Calculated properties

Calculations on the reaction Si-CH3 + H2S → Si-SH + CH4 of one molecule with one Si-CH3 bond in hydrogenated amorphous silicon carbonitride (a-SiCN:H, 39 at.% H, Si36N22C28H54 cell) (at one 1.87 Å Si–C linkage selected for a low-energy saddle point, target Si bonded to 1 N and 3 C, leaving C to 3 H and 1 Si, with Si–C–X angles of 111°, 111° and 112°) with r2SCAN+rVV10 (remark: this method missed its lab check on reaction energies; the glass is a bond-switching model) yield a Gibbs free energy of reaction at 25 °C with the byproduct released to the gas phase and each gas at 1 bar of -0.75 eV, a Gibbs free energy of reaction at 400 °C with the byproduct released to the gas phase and each gas at 1 bar of -0.69 eV and a Gibbs free energy of reaction at 900 °C with the byproduct released to the gas phase and each gas at 1 bar of -0.60 eV.